| crystal | space group | case | functional | ionization energy [eV] |
|---|---|---|---|---|
| hexagonal YH3O3 | P63/m | (0001) surface, 8.7 Å film | GGA-PBEsol | 5.5 |